BN (F-43m), (110) surface, 6.4 Å film by PBEsol -> IP 6.6 eV
ordered In<sub>0.4</sub>Ga<sub>0.6</sub>P (010) surface (#8), 6.0 Å slab by HSE06@PBE -> IP 5.8 eV